First-principles data

- NiRhTeO6 in P4_2nm: r2SCAN+U volume 10.7 Å^3/atom